DFT results

crystal; space group; system; theory; result; expt.
RbGdS4; No. 125; -; HSE; "birefringence at 193 nm from the HSE06 band structure 0.193; refractive index n at 193 nm from the HSE06 band structure 2.27"; -
HfV2O6; C2/m; -; r²SCAN+U, from the elastic constants; "compressional wave speed in the polycrystal 5.08 km/s; v_t (polycrystal) 2.84 km/s; Debye characteristic temperature from elastic data 360 K"; -
CuIn2AsTe2; No. 119; -; r²SCAN+rVV10; K_0 55 GPa; -
Ba3ZnO4; No. 62; -; HSE; theoretical E_g 4.36 eV; -
Be2Ge2AsP3; No. 5; -; ensemble Monte Carlo (on r²SCAN's valleys corrected by HSE06); electron drift velocity v_d at E = 100 kV/cm 1.06 10⁷ cm/s; -
Sm2InGe2; No. 127; -; r²SCAN; room-temperature resistivity 51.1 μΩ·cm; -
Li3Cu2W4O16; No. 1; -; r²SCAN+U; "highest magnetic moment on any atom 0.73 Bohr magnetons; magnetization 0.00 T; FM stabilisation energy against the most favourable competing order -1 meV per magnetic atom"; -
CeHf7O16; No. 1; -; r²SCAN+rVV10; K_0 220 GPa; -
Zn2V4O9; No. 2; -; r²SCAN+U with the gap of HSE06, with independent particles; "imaginary part of the film's refractive index at 193 nm 1.11; film n at 193 nm 2.48"; -
Ag3Al4; No. 166; -; LDA; ΔH_f -0.08 eV per atom; -
anatase-type zirconia; -; -; G0W0 with spin-orbit coupling; theoretical E_g 6.19 eV; ZrO2 (phase not stated): band gap 5.8 eV (gate oxide)
Ti2PTe2; R-3m; -; r²SCAN+rVV10; K_0 45 GPa; -
CsLuZnTe3; No. 63; -; AMSET without the carriers' screening of phonons (r²SCAN's bands fitted to HSE06's, with spin-orbit coupling); "polar optical phonon (POP) fraction of intrinsic electron scattering at 600 K 97 %; thermoelectric power factor (PF) anisotropy ratio, best/worst axis, with electron doping optimised for the best axis (AMSET, T = 600 K) 892.3; maximum n-type power factor along the best axis at 600 K (AMSET) 17.5 μW/(cm K²); σ (AMSET, n_e = 10¹⁹ cm⁻³, T = 600 K) 20 S/cm; electron drift mobility μ computed using AMSET at a carrier density of 10¹⁹ cm⁻³ and 600 K 12 cm²/(V s)"; -
chalcopyrite copper gallium telluride; No. 122; -; TASK; excess of the minimum direct energy gap over E_g (DFT, TASK functional) 0.00 eV; -
magnesium fluoride; No. 205; -; r²SCAN; "mass density 3.44 g/cc; formation energy ΔE_cp relative to the most competing phases 57 meV atom⁻¹; cohesive energy E_c 4.93 eV per atom"; "MgF2 (P42/mnm): cohesive energy 352 kcal/mol, or 5.088 eV per atom; MgF2 (tetragonal, P42/mnm): density 3.177 g/cm³ (single crystal, 298 K)"
Hf4NiAs; I422; -; r²SCAN; volume 18.4 Å³ per atom; -
Nb5Se2; No. 139; -; rev-vdW-DF2; ΔH_f -0.45 eV per atom; -
ZnPt3O6; Cmmm; -; r²SCAN; "mass density 11.06 g/cc; formation energy ΔE_cp relative to the most competing phases -33 meV atom⁻¹; cohesive energy E_c 4.41 eV per atom"; -
TiMo2B2; No. 127; -; r²SCAN; "λ_ep⟨(ħω)²⟩ in r²SCAN, including any correction for spin–orbit coupling 286 meV²; logarithmic average phonon frequency ω_log 33.0 meV"; -
indium monosulfide; No. 58; -; r²SCAN; "electron effective mass in the lightest direction 0.23 m0; electron effective mass in the heaviest direction 0.75 m0; energy separation to the next conduction band at the CBM 0.90 eV; smallest splitting between the lowest and next conduction bands near the conduction band minimum 0.48 eV; absolute CBM offset between spin channels 0.00 eV; effective hole mass m_h* along the direction of smallest mass 0.38 m0"; electron mass 0.4 m_e (orthorhombic)
ZrMoO5(110) surface; No. 15; -; r²SCAN; surface energy per unit area 0.51 J/m2; -
Zn2GeSiP4; No. 82; temperature: 300, grain: 20, mass of: Si, mass: 70.0; Boltzmann equation in r²SCAN, with Si's mass set to 70; κ_l,avg (T = 300 K, grain size 20 nm, BTE/r2SCAN, mass of one species altered) 4.29 W/mK; -
copper aluminum ditelluride; No. 122; -; r²SCANh; "theoretical minimum direct energy gap 2.29 eV; bandgap calculated with spin–orbit coupling (SOC) 2.12 eV; mass density 5.25 g/cc; formation energy ΔE_cp relative to the most competing phases -58 meV atom⁻¹"; band gap 2.06 eV, density 5.5 g/cm³ (chalcopyrite)
MgOsF6; No. 148; -; r²SCAN; volume 12.7 Å³ per atom; -
WTc2Si; Fm-3m; -; the Boltzmann equation for a metal (r²SCAN, scaled by Ziman's formula, with PBEsol's spin-orbit correction); r2SCAN Ziman electron-phonon resistivity at 77 K, SOC-corrected where applicable 3.39 μΩ·cm; -
Sc5SbSe4; No. 12; -; r²SCAN; ΔH_f -1.66 eV per atom; -
V3Ni7; No. 12; -; r²SCAN; volume 11.0 Å³ per atom; -
ordered Mg0.2Zn0.8Se; No. 156; -; HSE; "theoretical minimum direct energy gap 2.45 eV; bandgap calculated with spin–orbit coupling (SOC) 2.31 eV; mass density 4.75 g/cc; formation energy ΔE_cp relative to the most competing phases 11 meV atom⁻¹"; -
Sn5W8O22; No. 176; -; HSE; ΔH_f -1.80 eV per atom; -
TiNiSi-type MnCoSi; -; -; r²SCAN; "highest magnetic moment on any atom 3.37 Bohr magnetons; magnetization 1.28 T; unsigned degree of spin polarisation at E_F 10 %; FM stabilisation energy against the most favourable competing order 77 meV per magnetic atom"; ordered moment 3 μB (TiNiSi type, for Mn, approximate)
scandium monotelluride; No. 225; -; r²SCAN; "v_F (rms) 5.84 10⁵ m/s; plasma frequency along the a axis 5.11 eV; plasma energy along the b direction 5.11 eV; plasma energy along the c direction 5.11 eV"; -
Na2Sb4O11; No. 167; -; HSE06, of the electrons alone, at long wavelengths; "birefringence 0.034; refractive index n 1.922"; -